[r2SCAN+rVV10] cobalt aluminum lead silicide Co₂Al₂PbSi (Imma): enthalpy of formation = -0.10 eV atom⁻¹
[RPA@PBEsol] TiAu₂ intermetallic (I4/mmm) (remark: doubtful: it includes the strain energy of another functional's geometry): enthalpy of formation = -0.47 eV atom⁻¹
[HSE06] Sr2Au3Si (Pmm2): enthalpy of formation = -0.63 eV atom⁻¹
[MACE-MPA-0+D3(BJ) (machine-learned potential)] scandium lithium selenide ScLiSe₂ (P3̄m1): enthalpy of formation = -1.67 eV atom⁻¹
[LDA] BrCl₂H₃I₃K₃ (P1) (remark: doubtful: it includes the strain energy of another functional's geometry): enthalpy of formation = -1.18 eV atom⁻¹
[r2SCAN+D3(BJ)] ReSeTe (Pm): enthalpy of formation = -0.07 eV atom⁻¹
[GAM] CaZn2In (P4/mmm): enthalpy of formation = -0.06 eV atom⁻¹
[PBEsol+D3(BJ)] Cd₆SSe₄Te (Cm) (remark: doubtful: it includes the strain energy of another functional's geometry): enthalpy of formation = -0.45 eV atom⁻¹
[r2SCAN+D3(BJ)] AsAuS (Cm): enthalpy of formation = 0.05 eV atom⁻¹
[LDA] C₂MgSbV₄ (P6̄m2) (remark: doubtful: it includes the strain energy of another functional's geometry): enthalpy of formation = -0.28 eV atom⁻¹
[rev-vdW-DF2] AsBrSe (P2₁/m): enthalpy of formation = -0.42 eV atom⁻¹
[PET-OMat-S (machine-learned potential)] potassium strontium iodide KSrI₃ (Cmcm): enthalpy of formation = -1.75 eV atom⁻¹
[r²SCAN] D022 tantalum trialuminide: enthalpy of formation = -0.37 eV atom⁻¹ [expt.: formation enthalpy = -26.1 kcal/mol (298 K)]
[LDA] TiGe2O6 (P-31m): enthalpy of formation = -2.43 eV atom⁻¹
[optB88-vdW] Al₄InP₄Sb (R3m) (remark: doubtful: it includes the strain energy of another functional's geometry): enthalpy of formation = -0.50 eV atom⁻¹
[HSE06] HgSTe₃Zn₃ (R3m): enthalpy of formation = -0.54 eV atom⁻¹